* TlAg4CuSe3 (space group C2/m, No. 12): r2SCAN formation energy from the elements -0.19 eV atom⁻¹
* BaSr3SbI5 (space group P2/m): r2SCAN+rVV10 formation energy from the elements -1.82 eV atom⁻¹
* LiGdO2 (space group R-3m, No. 166): PBE formation energy from the elements -2.74 eV atom⁻¹
* RbV2S2F (space group P4/mmm, No. 123): r2SCAN+rVV10 formation energy from the elements -1.71 eV atom⁻¹
* NaSrIrH6 (space group F-43m, No. 216): r2SCAN formation energy from the elements -0.66 eV atom⁻¹
* Na4HgAs2 (space group P63/mmc): r2SCAN+rVV10 formation energy from the elements -0.48 eV atom⁻¹
* Cs2LuAlO4 (space group P2_1, No. 4): r2SCAN formation energy from the elements -2.80 eV atom⁻¹
* NaN5 (space group Pmn2_1, No. 31): HSE06 formation energy from the elements 0.13 eV atom⁻¹
* BiCu3S3 (space group R-3, No. 148): r2SCAN formation energy from the elements -0.24 eV atom⁻¹ [experiment: BiCu3S3 (P212121): formation enthalpy = -209.9 kJ/mol, or -0.3108 eV/atom (298 K, EMF)]
* LuCrSe3 (space group Cmcm, No. 63): r2SCAN formation energy from the elements -1.40 eV atom⁻¹
* Ba2EuWO6 (space group Fm-3m, No. 225): r2SCAN formation energy from the elements -3.00 eV atom⁻¹
* layered LiVO2 (space group R-3m): r2SCANh formation energy from the elements -2.67 eV atom⁻¹
* Y3Sn2Si (space group C2/m, No. 12): r2SCAN formation energy from the elements -0.84 eV atom⁻¹
* CdPoO3 (space group Pna2_1, No. 33): r2SCAN+rVV10 formation energy from the elements -1.23 eV atom⁻¹
* Y2CoCH2 (space group Immm, No. 71): r2SCAN formation energy from the elements -0.62 eV atom⁻¹
* GeBr2Cl (space group C2/m): r2SCAN+D4 formation energy from the elements -0.79 eV atom⁻¹
* Ca4FeSe5 (space group R-3m, No. 166): r2SCAN formation energy from the elements -1.86 eV atom⁻¹
* LaPdAs (space group P6_3/mmc, No. 194): r2SCAN formation energy from the elements -1.40 eV atom⁻¹
* W3N5H3 (space group R3m): HSE06 formation energy from the elements -0.38 eV atom⁻¹
* BaRh2Zn2B (space group P4/mmm, No. 123): r2SCAN formation energy from the elements -0.48 eV atom⁻¹
* Cs2HgNiBr6 (space group Fm-3m): r2SCAN+rVV10 formation energy from the elements -1.20 eV atom⁻¹
* Sr3SnSe4 (space group Pmn2_1, No. 31): r2SCAN formation energy from the elements -1.89 eV atom⁻¹
* Sc3Ni20B6 (space group Fm-3m, No. 225): r2SCAN formation energy from the elements -0.43 eV atom⁻¹
* CoNbO4 (space group C2/m), no spin: r2SCAN+U formation energy from the elements -2.21 eV atom⁻¹